Task: estimate the r2SCAN+D3(BJ) result for orthorhombic Mg1 O5 V2 (Cmcm).
Answer: magnetic moment 0.2 μB per atom

Q: What does r2SCAN+D3(BJ) give for a sheet of rhombohedral Cl6 Cu2 Mo1 (R3) (1 monolayer)?
A: The magnetic moment is 0.2 μB per atom.

Q: What does PBEsol+SOC give for tetragonal F1 Pr1 S1 (P4/nmm)?
A: The magnetic moment is 0.7 μB per atom.

Q: What does PBEsol give for orthorhombic Hf1 O8 Ti2 V1 (Immm)?
A: The magnetic moment is 0.1 μB per atom.

Q: What does PBEsol give for a (10-11) film of V7Co6 (about 8 Å thick, with Ni for the outermost Co) (remark: doubtful: the cells may differ in a second way, such as a distortion that only some of them made, so their differences needn't come from the stated change)?
A: The magnetic moment is 0.2 μB per atom.

Q: What does MS-B86bl give for CrIrGa2 (Fm-3m)?
A: The magnetic moment is 0.8 μB per atom.

Task: estimate the HSEsol result for the (100) surface of InMnF3 (Ama2) (8.1 Å film) (remark: not the ground state).
Answer: magnetic moment 1.0 μB per atom

Task: estimate the PBEsol result for a (100) film of Fe1 O6 Sb2 (~9 Å thick, outermost O replaced by Se).
Answer: magnetic moment 0.4 μB per atom

Q: What does r2SCAN+rVV10 give for a (10-10)-oriented trigonal Br6 Cs2 Mn1 Sr1 surface (P-3m1) (d_slab = 6.7 Å)?
A: The magnetic moment is 0.5 μB per atom.

Task: estimate the r2SCAN result for a (001) film of silver nickelate (AgNiO2) (around 7 Å in thickness, indices relative to the ordered structure's axes).
Answer: magnetic moment 0.3 μB per atom

Q: What does r2SCAN give for a (0001) film of MgFe6Ge4 (about 13 Å thick (on the ordered crystal's own axes), with Pb for the outermost Ge)?
A: The magnetic moment is 1.3 μB per atom.

Q: What does HSE06 give for the (010) surface of Fe4ZnGa (C2/m) (6.0 Å film)?
A: The magnetic moment is 1.9 μB per atom.

Q: What does PBEsol give for a (110)-oriented tetragonal Fe1 Pd1 Zr2 surface (P4/mmm) (d_slab = 4.5 Å)?
A: The magnetic moment is 0.0 μB per atom.

Q: What does PBEsol give for a (100)-oriented antiperovskite Cr3NAs surface (d_slab = 7.9 Å) (remark: doubtful: the cells may be in different spin or electronic states, so their differences needn't come from the stated change)?
A: The magnetic moment is 0.5 μB per atom.

Q: What does WC give for tetragonal Ag1 Cu1 Mn1 S4 Si1 (I-4)?
A: The magnetic moment is 0.6 μB per atom.

Q: What does r2SCAN give for the (100) surface of MnRh2Sb (I4/mmm) (8.2 Å film)?
A: The magnetic moment is 1.2 μB per atom.